First-principles data

Within r2SCAN, monoclinic Zr₂Ta₃Si₄ (space group P2₁/c, monoclinic) is found to have an average bond length from Zr to its 12 closest atoms of 3.019 Å.
Hf3ZrRh4Cu4Zn4 (space group I222) was studied in r2SCAN, where its average bond length from Zr to its 12 closest atoms equals 2.774 Å.